Computed values

Crystal	System	Theory	Remark	Energy of the initial state relative to the neutral dangling bond alone and H2 in the gas [eV]	Energy of the transition state relative to the neutral dangling bond alone and H2 in the gas [eV]	Energy of the final state relative to the neutral dangling bond alone and H2 in the gas [eV]	Reaction energy from separated reactants to separated products [eV]
SiO2/Si(110) interface	Si dangling bond (backed by three Si, a centre of the Pb family) near the interface, 0.9 Å into the Si from interface 1, total charge 0, reaction: Si• + H2 → Si-H + H	LC-ωPBE	one path at one site in one model; the released atom ends up bonded, not free; the same calculation in HSE06 missed its lab check	0.32	1.20	0.37	0.96